Calculated properties

Task: estimate the r²SCAN with spin–orbit coupling result for conduction electrons in WMo₂Se₄S₂ [#156] (remark: The undoped crystal's own electrons and holes change the coefficient by 10 μV/K or more up to 10¹⁸ per cm³ at 900 K, and the second set's often at heavier doping and lower temperature too. Those values hang on the gap, and on giving electrons and holes the same relaxation time. r2SCAN usually makes a gap too narrow. HSE06 gives these bands a gap of 1.13 eV).
Answer: peak relaxation-time-normalized power factor at 300 K 7.0 ×10¹⁰ W/(m K² s), peak relaxation-time-normalized power factor at 600 K 20 ×10¹⁰ W/(m K² s) and peak relaxation-time-normalized power factor at 900 K 35 ×10¹⁰ W/(m K² s)

Task: estimate the r²SCAN+rVV10 result for Ba2Bi [Pnma].
Answer: cohesive energy 3.33 eV per atom

Q: What does r2SCAN give for BaRuO₄F [#2]?
A: The average electron effective mass is 6.70 m_e.

Q: What does HSE06 with spin–orbit coupling give for hole transport in petedunnite (CaZnSi₂O₆) [#15]?
A: The peak relaxation-time-normalized power factor at 300 K is 11 ×10¹⁰ W/(m K² s), the peak relaxation-time-normalized power factor at 600 K is 16 ×10¹⁰ W/(m K² s) and the peak relaxation-time-normalized power factor at 900 K is 19 ×10¹⁰ W/(m K² s).

Task: estimate the r2SCAN result for Y3ScMg6 [P21/m].
Answer: principal EFG component V_zz at the Sc site -0.51 ×10²¹ V/m², scandium electric field gradient (EFG) asymmetry parameter 0.44, magnitude of C_Q(Sc) 2.70 MHz and highest ν_NQR(Sc) 0.566 MHz

Task: estimate the r²SCAN with HSE06 band edges result for the point defect P(Si) in SrMg₃SiN₄ [#88] (at the chemical potential limit most favorable to the defect).
Answer: midgap formation energy -0.23 eV

Q: What does HSE06 with spin–orbit coupling give for electrons in LaNbO4 [I41/a]?
A: The peak relaxation-time-normalized power factor at 300 K is 21 ×10¹⁰ W/(m K² s), the peak relaxation-time-normalized power factor at 600 K is 38 ×10¹⁰ W/(m K² s) and the peak relaxation-time-normalized power factor at 900 K is 41 ×10¹⁰ W/(m K² s).

Task: estimate the r2SCAN result for a dilute In solute in MoP [P-6m2] (remark: it replaces P).
Answer: E_bind of the solute with its most strongly bound neighboring vacancy 1.43 eV

Q: What does r²SCAN with HSE06 band edges give for the point defect Cl(O) in ordered In₀.₅Ga₁.₅O₃ [#8] (Wyck. 2a, frac. coords. 0.31 0 0.41, most defect-favoring growth limit) (remark: further charges may be stable; The perfect crystal gains by a distortion that a defect or a carrier set off in another calculation, so it is probably unstable at 0 K, and these numbers are for the undistorted form)?
A: The midgap formation energy is 0.45 eV.

Task: estimate the r2SCAN result for RaHgF₄ [#15].
Answer: principal EFG component V_zz at the Hg site -32.1 ×10²¹ V/m², mercury electric field gradient (EFG) asymmetry parameter 0.76, magnitude of C_Q(Hg) 300 MHz and highest ν_NQR(Hg) 164 MHz

Q: What does r²SCAN+rVV10 give for CsHgBr3 [P3121]?
A: The magnitude of C_Q(Hg) is 302 MHz and the highest ν_NQR(Hg) is 152 MHz.

Task: estimate the r²SCAN with HSE06 band edges result for C on O's site in Cs2I4O11 [P21/c] (site 4e at 0.06 0.75 0.72, in equilibrium with the phases into which the crystal would decompose).
Answer: defect formation energy at the valence band maximum (q = +4) -1.80 eV and defect formation energy at the valence band maximum (q = +1) 2.42 eV

Q: What does r²SCAN+rVV10 give for a film of tetragonal MoO₂(001) on GaAsO₄(011̄2) (remark: this method failed a lab check: work of separation)?
A: The interface separation energy is 1.26 J/m^2.

Task: estimate the r2SCAN result for Mg₂Hf₂Pt₃ [#166].
Answer: principal EFG component V_zz at the Hf site 26.5 ×10²¹ V/m²

Task: estimate the r²SCAN with hybrid band edges result for amorphous Ti0.8Si0.2O2 on 4H-SiC (remark: a learned potential made the glass; this method failed a lab check: barrier for electrons).
Answer: conduction band offset ΔE_c (positive if lower in 4H-SiC) 0.201 eV

Q: What does r2SCAN give for the 193Ir Mössbauer spectrum of ScHfIr [Pnma]?
A: The electric quadrupole splitting at the iridium nucleus is 3.66 mm/s, the principal EFG component V_zz at the Ir site is 23.6 ×10²¹ V/m² and the iridium electric field gradient (EFG) asymmetry parameter is 0.22.

Q: What does r2SCAN give for CaScTiIr₂ [#119]?
A: The principal EFG component V_zz at the Ir site is -27.3 ×10²¹ V/m², the iridium electric field gradient (EFG) asymmetry parameter is 0.17, the magnitude of C_Q(Ir) is 538 MHz and the highest ν_NQR(Ir) is 270 MHz.

Q: What does r²SCAN with HSE06 band edges give for Br on O's site in β-Ga2O3 [C2/m] (site 4i at 0.16 0 0.61, in the growth that favours it most) (remark: further charges may be stable)?
A: The defect formation energy at the valence band maximum (q = +1) is -1.04 eV.

Q: What does r2SCAN give for 197Au Mössbauer spectroscopy of Sr₂AgAu₂ [#71]?
A: The electric quadrupole splitting at the gold nucleus is 2.62 mm/s, the principal EFG component V_zz at the Au site is 24.3 ×10²¹ V/m² and the gold electric field gradient (EFG) asymmetry parameter is 0.35.

Q: What does r2SCAN give for lithium molybdate(IV) (Li₂MoO₃) [#12]?
A: The antiferromagnetic ordering temperature is 272 K.

Task: estimate the r2SCAN result for ZnScInF₆ [#149].
Answer: r.m.s. amplitude of thermal vibration of F along the c-axis at T = 298 K 0.186 Å and F RMS displacement ⊥ c at 298 K 0.162 Å

Task: estimate the r2SCAN result for La₃PtAu₃ [#12].
Answer: principal EFG component V_zz at the Pt site -32.0 ×10²¹ V/m² and platinum electric field gradient (EFG) asymmetry parameter 0.80

Q: What does GW (G0W0 from r²SCAN) give for double perovskite La₂MgGeO₆?
A: The theoretical electronic band gap is 6.60 eV.

Task: estimate the HSE06 with spin–orbit coupling result for conduction electrons in ordered Ba₀.₈Sr₀.₂Te [#166].
Answer: maximum S²σ/τ at 900 K for abs(S) ≥ 100 μV/K 39 ×10¹⁰ W/(m K² s)